First-principles data

compound	case	theory	remark	isotropic hyperfine coupling constant of ¹⁷⁷Hf [MHz]	axial hyperfine constant b of hafnium-177 with A∥ = a + 2b [MHz]
monoclinic HfO<sub>2</sub>	substitutional N impurity at the O site (N<sub>O</sub>), charge 0, spin 1/2, on the O site with 3 Hf at a mean 2.08 Å, about C1 symmetry, nucleus: Hf with 6 O at 2.03 to 2.25 Å and 1 N at 2.18 Å, 2.18 Å from the atom with the most spin	r2SCAN on HSE06 geometries	this charge is never the stable one; the isotropic part lacks core polarization	-20.5	-0.71